Simulation summary

Heusler FeCo2Ge (+2.4% uniaxial strain along [110]) was studied in PBEsol+DMFT, where its calculated VBM–CBM gap equals 0.00 eV.

Within PBEsol, CsScS2O8 (space group P-3m1, #164) is found to have a calculated VBM–CBM gap of 4.23 eV.

HfAg2 (space group P4/nmm, #129) was studied in r2SCAN+SOC, where its calculated VBM–CBM gap equals 0.00 eV.

2H-Si0.5Ge0.5 was studied in r2SCAN, where its calculated VBM–CBM gap equals 0.66 eV. Measurements on Si0.5Ge0.5 (alloy, amorphous) find an optical gap of 1.43 eV (film, hydrogenated a-Si,Ge:H, about 50 at.% Ge, magnetron sputtered, Tauc plot).

Mg4CuAl (space group I422, #97) was studied in TM, where its calculated VBM–CBM gap equals 0.00 eV.

Lu2Ti2O7 (space group C2/m, #12) (+3% uniaxial strain along [001]) was studied in PBEsol, where its calculated VBM–CBM gap equals 3.58 eV.

ordered Ga0.875Al0.125 (space group P-6m2, #187) was studied in HISS+SOC, where its calculated VBM–CBM gap equals 0.00 eV.

Ba2LaBiO6 (space group R-3) was studied in SCAN0, where its calculated VBM–CBM gap equals 5.02 eV. Experimentally, Ba2LaBiO6 (phase not stated) has an optical gap of 1.77 eV (powder, diffuse reflectance).

Within HSE12s+SOC, BeZnCd4Se6 (space group Cm, #8) is found to have a calculated VBM–CBM gap of 1.99 eV.

Within r2SCAN, LiKHgTe (space group F-43m, #216) is found to have a calculated VBM–CBM gap of 1.66 eV.

B3 BeTe was studied in DD-RSH-CAM, where its calculated VBM–CBM gap equals 2.89 eV. Experimentally, it has a band gap of 2.8 eV (indirect).

LaPdMnGe2 (space group I-4m2, #119) was studied in HSE06, where its calculated VBM–CBM gap equals 0.00 eV.

Within HSE06+D3, PtN2O2 (space group R-3m, #166) (at 2 GPa) is found to have a calculated VBM–CBM gap of 3.40 eV.

Li2GeI4 (space group C2/m, #12) was studied in HSE06, where its calculated VBM–CBM gap equals 2.74 eV.

Li4TiSnO6 (space group C2/m, #12) was studied in PBEsol, where its calculated VBM–CBM gap equals 2.47 eV.

Within DD-RSH-CAM, Ca2SeH2 (space group I4/mmm, #139) is found to have a calculated VBM–CBM gap of 3.55 eV.